Calculated properties

Q: What does DFT-PBE give for rhombohedral Ca₂SiCO₆ (space group R32, rhombohedral) (+2.4% equibiaxial strain in (0001))?
A: The lattice parameter along the a axis is 5.391 angstrom, the c-axis lattice parameter is 16.54 angstrom, the crystallographic density D_x is 2.588 g cm⁻³, the ⟨d_NN⟩ is 1.629 angstrom, the shortest C–neighbor distance in the first coordination shell is 1.309 angstrom and the longest center-to-vertex distance in the C coordination polyhedron is 1.309 angstrom.

Q: What does MACE-MPA-0 (machine-learned potential) give for cubic SnS₂O₆ (space group Pa-3, cubic)?
A: The compression modulus is 59 GPa.

Task: estimate the DFT-PBEsol result for NiAs-type chromium monoantimonide (ferromagnetic).
Answer: lattice parameter along the a axis 3.945 angstrom, c-axis lattice parameter 5.733 angstrom, crystallographic density D_x 7.469 g cm⁻³ and ⟨d_NN⟩ 2.691 angstrom
Experimentally, CrSb (NiAs type, P63/mmc) has a = 4.118, c = 5.471 Å. Experimentally, CrSb (hexagonal, P63/mmc) has a density of 7.11 g/cm³ (298 K).

Q: What does DFT-PBE give for monoclinic zinc pyroarsenate (space group C2/m, monoclinic) (-1% strain applied along the [010] axis)?
A: The directionally averaged hole effective mass (harmonic mean) is 1.618 m_e, the strain energy is 0.240 meV atom⁻¹ and the σ (uniaxial, tension positive) is -0.927 GPa.

Q: What does DFT-PBE give for orthorhombic Dy₃Mn₂Ga₃ (space group Cmcm, orthorhombic) (remark: 4f levels left out)?
A: The calculated k-mesh bandgap (can be wider than the actual bandgap, values under 0.1 eV given as 0) is 0.00 eV.

Q: What does DFT-PBEsol give for B2 TiZn (space group Pm-3m, cubic) (-0.8% equibiaxial strain in (001))?
A: The volume is 14.8 Å³ per atom.

Q: What does DFT (r2SCAN) give for orthorhombic Na₂FeAlF₇ (space group Imma, orthorhombic)?
A: The magnetic moment per atom is 0.00 μB per atom.
Measurements on it find a saturation moment per atom of 0.0291 μB (spontaneous moment, extrapolated to 0 K, magnetisation).

Task: estimate the DFT (r2SCAN) result for a two-dimensional (2D) nanosheet of GeGa₂Te₄ (remark: doubtful).
Answer: vacuum work function 4.88 eV

Task: estimate the DFT-PBE result for orthorhombic PdNi₃Si₄ (space group Pmc2₁, orthorhombic).
Answer: volume 13.0 Å³ per atom

Q: What does DFT-PBE give for orthorhombic ordered PbS₀.₂₅Se₀.₂₅Te₀.₅ (space group Pmm2, orthorhombic)?
A: The formation enthalpy is -0.46 eV atom⁻¹.

Q: What does GFN1-xTB (tight binding) give for rhombohedral Ga₂Al₂BP₅ (space group R3m, rhombohedral) (-3% strain applied along the [11-20] axis)?
A: The volume is 19.7 Å³ per atom.

Q: What does r2SCAN+rVV10 give for tetragonal PbTiO₂Te (space group I4mm, tetragonal)?
A: The DOS within ~0.2 eV of E_F is 0.275 states/eV per atom.